Calculated properties

Within dielectric-dependent range-separated hybrid r²SCAN, C on an outer site of N in free-standing monolayer WSi2N4 is found to have a charge state with the lowest formation energy at midgap E_F of -1 e, a highest stable charge state of 0.00 e and a lowest stable charge state of -1 e. free-standing InSe monolayer with an Cr adatom was studied in rev-vdW-DF2, where its charge state with the lowest formation energy at midgap E_F equals 1 e. Within rev-vdW-DF2, Te on S's site beside a vacancy of S in the same plane in free-standing monolayer 2H-WS2 is found to have a charge state with the lowest formation energy at midgap E_F of 0.00 e. Within hybrid DFT (HSE06), a pair of O-on-Se defects facing each other across a suspended 2H-MoSe2 monolayer is found to have a charge state with the lowest formation energy at midgap E_F of 0.00 e and an only stable charge state of 0.00 e. Within r²SCAN+rVV10, Ni on Mo's site beside an adatom of H in free-standing monolayer 2H-MoS2 is found to have a charge state with the lowest formation energy at midgap E_F of 0.00 e. Within hybrid DFT (HSE06), CO-for-Se substitution in a free-standing octahedral (1T) PtSe2 monolayer is found to have a charge state with the lowest formation energy at midgap E_F of 0.00 e, a highest stable charge state of 1 e and a lowest stable charge state of -1 e. Within dielectric-dependent range-separated hybrid r²SCAN, Nb on Mo's site beside O on Te's site in free-standing monolayer 2H-MoTe2 is found to have a charge state with the lowest formation energy at midgap E_F of -1 e, a highest stable charge state of 0.00 e and a lowest stable charge state of -1 e. Pt-substitutional Fe in freestanding ML 1T-PtS2 was studied in rev-vdW-DF2, where its charge state with the lowest formation energy at midgap E_F equals 0.00 e.